{"compound": "BiCdCa", "space_group": "I4/mmm, #139", "method": "DFT-PBEsol", "mean atomic volume [A^3/atom]": 27.4}
{"compound": "Cd4Zn2SeS3Te2", "space_group": "C2", "method": "DFT-HSE06", "highest Γ-point phonon frequency of the simulation cell [cm⁻¹]": 277.0, "enthalpy of mixing ΔH_mix from the Imm2 end members Cd2ZnS2Te and Cd2ZnSe2Te [meV per atom]": 1.931}